Computed values

compound & space group & system & functional & remark & result \\
\hline
rhombohedral calcium zirconium trioxide & R3c, no. 161 & - & MACE-MPA-0+D3(BJ) (machine-learned potential) & - & elastic constant C44 67.52 GPa; Poisson's ratio (Hill average) 0.301; longitudinal speed of sound in a polycrystal 7.219 km/s; transverse speed of sound in a polycrystal 3.852 km/s; elastic Debye temperature 538.3 K \\
α-trizinc divanadate & - & hafnium-for-vanadium substitution, 1 in 4 & r2SCAN & doubtful & substitution energy 0.23 eV \\